C2 N3 Th3 [Cm] by DFT (PBE) => density 9.49 g/cm³, energy above competing phases 106 meV/atom, cohesive energy 7.35 eV/atom, states at Fermi level 0.18 per eV per atom
Fe1 La1 O6 Sn1 Sr1 [Pc] by r2SCAN+U => density 6.45 g/cm³, energy above competing phases 24 meV/atom